We ran harmonic transition-state theory on optB88-vdW//rev-vdW-DF2 on the reaction Mo(CH2CHCH2)Cp(CO)2* + O* → Mo(cyclo[CCHCHCHCH])(CH2CHCH2)(CO)2* + OH* on Mo(110) (remark: the same calculation in rev-vdW-DF2 missed its lab check on barriers) and found that its log10 of the forward rate constant in site⁻¹ s⁻¹ at 200 °C and unit coverages is -4.4, its log10 of the forward rate constant in site⁻¹ s⁻¹ at 300 °C and unit coverages is -1.4, its log10 of the forward rate constant in site⁻¹ s⁻¹ at 400 °C and unit coverages is 0.6 and its log10 kb (s⁻¹ per site, unit coverages) at 300 °C is 1.1.
When the reaction Ru(dmpd)2* → Ru(CH3C(CH)CHC(CH2)CH3)(dmpd)* + H* on Ru(0001) precovered with 10.1 H per nm² (1.59 nm² cell, dmpd: 2,4-dimethylpentadienyl) is calculated with harmonic transition-state theory on RPBE//rev-vdW-DF2 (remark: the barrier may be too high, as the path starts above the reactants' lowest state; the search may have missed a lower arrangement of the layer; only an estimate, as no saddle converged; may be too fast, as any rise to the separated fragments isn't counted; the reactant is unbound in this method, so this means little), the decadic logarithm of the forward rate coefficient in s⁻¹ at 200 °C is 2.0, the decadic logarithm of the forward rate coefficient in s⁻¹ at 300 °C is 3.8 and the decadic logarithm of the forward rate coefficient in s⁻¹ at 400 °C is 5.1.